According to r2SCAN meta-GGA, an O atom (bonded to 1 Ga and 3 Zn; 2.97 Å from the defect) at interstitial H (charge +1; as a hydroxyl; nearest metals Zn at 2.4 Å, In at 2.6 Å, Zn at 2.6 Å, Zn at 2.8 Å and In at 2.9 Å) in amorphous InGaZnO4 of low density (5.24 g/cm³) (remark: such values missed their lab check; a learned potential made the glass; the sign means little, as η is near 1) has an oxygen-17 quadrupolar coupling C_Q of -2.51 MHz and a ηQ of 0.91.